L10 FePd [P4/mmm] / r²SCAN / crystal density: 9.83 g/cc / energy above the convex hull of competing phases: 4 meV per atom / cohesive energy per atom: 4.49 eV per atom / DOS at the Fermi level: 0.61 per eV per atom
L10 ZnPd / G0W0 from r²SCAN / τe at 2 eV (G₀W₀): 11.5 fs / electron IMFP at 2 eV (G0W0): 16.5 nm / electron IMFP at 5 eV (G0W0): 3.6 nm / hot-hole lifetime at 2 eV (G0W0): 21.8 fs / inelastic mean free path (IMFP) of 2 eV holes from G₀W₀: 7.5 nm
orthorhombic Ti₂ZrSb [Cmcm], start: r²SCAN / G0W0 from r²SCAN / τe at 2 eV (G₀W₀): 4.5 fs / electron IMFP at 2 eV (G0W0): 0.9 nm / hot-hole lifetime at 2 eV (G0W0): 3.5 fs / inelastic mean free path (IMFP) of 2 eV holes from G₀W₀: 0.6 nm / electron IMFP at 5 eV (G0W0): 0.4 nm
lautite (CuAsS) [Pnma] / Meep, on r²SCAN / wire-grid PER at 248 nm: 19.5 dB / wire grid polarizer transmission (248 nm): 50 %
monoclinic WSeCl₃ [C2/m] / Boltzmann equation in r²SCAN+rVV10 (remark: relaxed again to an a axis 11% shorter than its try's) / Wigner coherence term as a fraction of the total lattice thermal conductivity at 300 K (r2SCAN, Boltzmann transport): 2.26 % / average phonon broadening relative to mode frequency at 300 K from the BTE with the r2SCAN functional: 1.54 %
Ti3Al2O [P4132], (110) surface / r²SCAN / γ_surf: 2.05 J m⁻²
tetragonal Sc₃Si₂ [P4/mbm] / r²SCAN / V/N: 19.4 Å3/atom
V5Ge3 [P63/mcm] / r²SCAN / net magnetic moment μ: 0.20 μ_B/atom